DFT results

Q: What does r2SCAN+rVV10 give for Nb4AlTe4Se4 [F-43m]?
A: The elastic constant (C11) is 90.5 GPa, the elastic constant (C12) is 45.6 GPa and the elastic constant (C44) is 23.7 GPa.